DFT results

formula & symmetry & system & method & C_Q(⁶⁹Ga) [MHz] & N↑ − N↓ in the atom's Voronoi cell [electrons] \\
\hline
alpha-GaN & - & lithium-on-gallium substitution adjacent to a zinc-on-gallium substitution, charge -1, spin 1, about Cs symmetry, nucleus: Ga with 4 N at 1.92 to 1.96 Å, 4.78 Å from the atom with the most spin, mean of 2 alike & PBEsol on HSE06 geometries & 9.89 & 0.000 \\
β-Ga2O3 & #12 & rhenium-on-gallium substitution, charge +1, spin 3/2, on the Ga site with 6 O at a mean 2.00 Å, about Cs symmetry, nucleus: Ga with 4 O at 1.82 to 1.85 Å, 3.39 Å from the atom with the most spin, mean of 2 alike & r2SCAN on HSE06 geometries & -20.4 & 0.006 \\